DFT results

[BEEF-vdW] TaMoN (R3m), (11-20) surface, 4.4 Å film (remark: doubtful: it includes the strain energy of another functional's geometry): specific surface energy = 2.60 J m-2
[DFT (r2SCAN)] (101) InPd4Y5 surface (#123), 6.9 Å film: specific surface energy = 1.40 J m-2
[DFT (r2SCAN)] Fe6GaGe (P4/mmm), Si substituting for Ge, 1 in 4: energy of substitution = -0.48 eV
[DFT (r2SCAN)] AlRuVTa (#216), neutral vanadium on the ruthenium site, 32-atom cell (remark: doubtful): net μ_spin per cell = 20.99 μ_B, max. atomic spin moment ms = 2.288 μ_B
[MGGAC] Hf2PbSrO6 (#8): calculated band gap = 3.15 eV
[r2SCAN+rVV10] VPbBaO4 (#63) (remark: doubtful: it includes the strain energy of another functional's geometry): formation energy = -2.43 eV atom⁻¹
[r2SCAN+D3(BJ)] Si2SSe3 (#8): lattice parameter a = 11.35 Å, cell length b = 5.751 Å, c = 5.807 Å, interaxial angle β in the conventional cell = 120.5 deg
[DFT (r2SCAN)] (10-11) Al6Cu7 surface (#166), 4.1 Å film: mean distance to the closest neighbouring atom = 2.468 Å, film thickness (nucleus to nucleus) = 3.197 Å, shortest nearest-neighbor distance = 2.376 Å
[r2SCAN+D3(BJ)] TaSe2 (Cm), Si substituting for Se (site 1 of 2), 1 in 24: electronic density of states near the Fermi level (within about 0.4 eV) = 0.465 states/eV per atom
[SevenNet-0 (machine-learned potential)] (101) SnInHf4 surface (#124), 4.3 Å film: specific surface energy = 1.25 J m-2
[optB88-vdW] LaRuIn4, (001) film, about 15 Å thick (on the ordered crystal's own axes): vacuum work function = 3.54 eV
[DFT (r2SCAN)] β-PbO2 (P42/mnm): lattice parameter a = 4.984 Å, c = 3.407 Å; vs measured: a = 4.945 Å (β, rutile type)